| Formula | Space group | Functional | Result |
|---|---|---|---|
| IrGaSrO$_5$ | C2/c | r²SCAN shifted to the HSE06 gap | static refractive index n(0) 2.74; ion-clamped dielectric constant 7.53; refractive index at 589 nm 2.71; birefringence Δn at long wavelengths 0.797; birefringence Δn at 589 nm 0.770; direct optical absorption onset E$_{onset}$ at 1 μm⁻¹ 1.54 eV |
| NaZnSO$_4$F | C2/c | r²SCAN shifted to the HSE06 gap | static refractive index n(0) 1.59; ion-clamped dielectric constant 2.51; refractive index at 589 nm 1.60; birefringence Δn at long wavelengths 0.013; birefringence Δn at 589 nm 0.014; V-number 81 |
| NpNa$_2$SbTe$_4$ | P2/m | r²SCAN+rVV10 shifted to the HSE06 gap | static refractive index n(0) 3.09; ion-clamped dielectric constant 9.57; refractive index at 589 nm 3.78; birefringence Δn at long wavelengths 0.327; birefringence Δn at 589 nm 0.849; direct optical absorption onset E$_{onset}$ at 1 μm⁻¹ 1.88 eV |
| PuLa$_2$Ca$_3$N$_6$ | C2/m | r²SCAN shifted to the HSE06 gap | static refractive index n(0) 2.71; ion-clamped dielectric constant 7.36; refractive index at 589 nm 3.20; birefringence Δn at long wavelengths 0.220; birefringence Δn at 589 nm 0.544; direct optical absorption onset E$_{onset}$ at 1 μm⁻¹ 1.68 eV |
| ordered Ba$_{0.25}$Sr$_{0.75}$CoO$_3$ | P1 | r²SCAN+U shifted to the HSE06 gap | static refractive index n(0) 2.33; ion-clamped dielectric constant 5.42; refractive index at 589 nm 2.50; birefringence Δn at long wavelengths 0.312; birefringence Δn at 589 nm 0.380; V-number 9.1 |
| C$_{17}$H$_{19}$ClN$_2$Ti | P$\bar{1}$ | r²SCAN+rVV10 shifted to the HSE06 gap | static refractive index n(0) 1.86; ion-clamped dielectric constant 3.47; refractive index at 589 nm 1.95; birefringence Δn at long wavelengths 0.303; birefringence Δn at 589 nm 0.366; direct optical absorption onset E$_{onset}$ at 1 μm⁻¹ 2.76 eV |
| Li$_2$NiCoP$_2$O$_8$ | P2$_1$/m | r²SCAN+U shifted to the HSE06 gap | static refractive index n(0) 1.71; ion-clamped dielectric constant 2.92; refractive index at 589 nm 1.73; birefringence Δn at long wavelengths 0.015; birefringence Δn at 589 nm 0.014; V-number 59 |
| benjaminite (Bi$_7$Ag$_3$S$_{12}$) | - | r²SCAN shifted to the HSE06 gap | static refractive index n(0) 3.53; ion-clamped dielectric constant 12.5; refractive index at 589 nm 4.57; birefringence Δn at long wavelengths 0.215; birefringence Δn at 589 nm 0.609; direct optical absorption onset E$_{onset}$ at 1 μm⁻¹ 1.64 eV |
| OsSr$_2$H$_6$ | Fm$\bar{3}$m | r²SCAN shifted to the HSE06 gap | static refractive index n(0) 2.03; ion-clamped dielectric constant 4.11; refractive index at 589 nm 2.08; V-number 28; direct optical absorption onset E$_{onset}$ at 1 μm⁻¹ 4.21 eV; calculated absorption onset energy minus bandgap 0.53 eV |
| TlRuCl6 | R-3m | r²SCAN+rVV10 shifted to the HSE06 gap | static refractive index n(0) 2.64; ion-clamped dielectric constant 6.96; refractive index at 589 nm 3.10; birefringence Δn at long wavelengths 0.230; birefringence Δn at 589 nm 0.223; direct optical absorption onset E$_{onset}$ at 1 μm⁻¹ 1.66 eV |
| Ba2VH6 | Fm-3m | r²SCAN shifted to the HSE06 gap | static refractive index n(0) 1.99; ion-clamped dielectric constant 3.96; refractive index at 589 nm 2.06; V-number 16; direct optical absorption onset E$_{onset}$ at 1 μm⁻¹ 3.24 eV; calculated absorption onset energy minus bandgap 0.31 eV |
| ordered W$_{0.75}$Mo$_{0.25}$Te$_{1.5}$Se$_{0.5}$ | P3m1 | r²SCAN+rVV10 shifted to the HSE06 gap | static refractive index n(0) 3.79; ion-clamped dielectric constant 14.4; refractive index at 589 nm 4.48; birefringence Δn at long wavelengths 0.771; birefringence Δn at 589 nm 1.037; direct optical absorption onset E$_{onset}$ at 1 μm⁻¹ 1.39 eV |
| BiLiO$_2$ | P4/nmm | r²SCAN+rVV10 shifted to the HSE06 gap | static refractive index n(0) 2.58; ion-clamped dielectric constant 6.68; refractive index at 589 nm 2.64; birefringence Δn at long wavelengths 0.573; birefringence Δn at 589 nm 0.558; direct optical absorption onset E$_{onset}$ at 1 μm⁻¹ 1.68 eV |
| RhZnCa$_2$O$_6$ | C2/m | r²SCAN shifted to the HSE06 gap | static refractive index n(0) 3.21; ion-clamped dielectric constant 10.3; refractive index at 589 nm 2.46; birefringence Δn at long wavelengths 0.151; birefringence Δn at 589 nm 0.589; direct optical absorption onset E$_{onset}$ at 1 μm⁻¹ 1.33 eV |
| Sc$_2$PoS$_2$ | Immm | r²SCAN shifted to the HSE06 gap + SOC | static refractive index n(0) 3.11; ion-clamped dielectric constant 9.68; refractive index at 589 nm 3.50; birefringence Δn at long wavelengths 0.658; birefringence Δn at 589 nm 0.738; direct optical absorption onset E$_{onset}$ at 1 μm⁻¹ 1.49 eV |
| Pb2PoI2 | R-3m | r²SCAN+rVV10 shifted to the HSE06 gap | static refractive index n(0) 3.24; ion-clamped dielectric constant 10.5; refractive index at 589 nm 4.12; birefringence Δn at long wavelengths 0.099; birefringence Δn at 589 nm 0.351; direct optical absorption onset E$_{onset}$ at 1 μm⁻¹ 2.10 eV |
| ThSrLi$_2$F$_8$ | I$\bar{4}$ | r²SCAN shifted to the HSE06 gap | static refractive index n(0) 1.47; ion-clamped dielectric constant 2.16; refractive index at 589 nm 1.48; birefringence Δn at long wavelengths 0.016; birefringence Δn at 589 nm 0.016; V-number 100 |
| lutetium(III) selenide | Fddd | r²SCAN+rVV10 shifted to the HSE06 gap | static refractive index n(0) 2.59; ion-clamped dielectric constant 6.70; refractive index at 589 nm 2.81; birefringence Δn at long wavelengths 0.010; birefringence Δn at 589 nm 0.004; direct optical absorption onset E$_{onset}$ at 1 μm⁻¹ 2.86 eV |
| Pb3PoO4Br2 | Amm2 | r²SCAN shifted to the HSE06 gap | static refractive index n(0) 2.33; ion-clamped dielectric constant 5.44; refractive index at 589 nm 2.45; birefringence Δn at long wavelengths 0.126; birefringence Δn at 589 nm 0.142; V-number 15 |
| TlRb$_2$AsF$_6$ | R3 | r²SCAN shifted to the HSE06 gap + SOC | static refractive index n(0) 1.63; ion-clamped dielectric constant 2.66; refractive index at 589 nm 1.66; birefringence Δn at long wavelengths 0.031; birefringence Δn at 589 nm 0.037; V-number 31 |
| IrCs$_3$H$_6$ | Fm$\bar{3}$m | r²SCAN shifted to the HSE06 gap | static refractive index n(0) 1.88; ion-clamped dielectric constant 3.55; refractive index at 589 nm 1.93; V-number 26; direct optical absorption onset E$_{onset}$ at 1 μm⁻¹ 4.63 eV; calculated absorption onset energy minus bandgap 0.46 eV |
| Ag$_3$SbCl$_8$ | C222 | r²SCAN+rVV10 shifted to the HSE06 gap | static refractive index n(0) 1.99; ion-clamped dielectric constant 3.96; refractive index at 589 nm 1.86; birefringence Δn at long wavelengths 0.056; birefringence Δn at 589 nm 0.412; direct optical absorption onset E$_{onset}$ at 1 μm⁻¹ 1.47 eV |
| InNpO4(OH)2 | P-1 | r²SCAN shifted to the HSE06 gap | static refractive index n(0) 2.01; ion-clamped dielectric constant 4.04; refractive index at 589 nm 2.07; birefringence Δn at long wavelengths 0.328; birefringence Δn at 589 nm 0.359; V-number 21 |
| Mn1 O2 Se2 Y2 | C2/m | r²SCAN shifted to the HSE06 gap | static refractive index n(0) 2.45; ion-clamped dielectric constant 6.02; refractive index at 589 nm 2.58; birefringence Δn at long wavelengths 0.195; birefringence Δn at 589 nm 0.254; V-number 14 |